Mo₂VO₆ (space group P4₂/mnm), share: 15 | HSE06 with 15% exact exchange | band gap by HSE06 with 15% exact exchange 0.00 eV